Computed values

Zr2CSn MAX phase, (0001) plane strained biaxially by +1.5%
functional: r2SCAN meta-GGA
strain normal to the (0001) plane: -0.964 %